Computed values

## GaN (space group P63mc) with 1.39% Sn occupancy of the N sites (6.1×10²⁰ Sn atoms per cm³), periodic array of neutral dopants, at the undoped r2SCAN lattice, no spin-orbit coupling
r²SCAN results
remark: not checked against measurements
computed mean energy of the majority-spin Sn p level in the gap above the valence band edge: 1.19 eV
computed lower edge of the majority-spin Sn p in-gap level relative to the valence band maximum: 1.10 eV
computed majority-spin Sn p gap-level top, E − E$_{VBM}$: 1.25 eV
occupancy of the majority-spin Sn p level in the band gap: 100 %
localisation on Sn of the majority-spin Sn p defect level in the gap: 33 %